MACE-MPA-0 (machine-learned potential) gives 2H-carborundum (wurtzite starting geometry) an energy relative to the R3m phase of 6.77 meV per atom.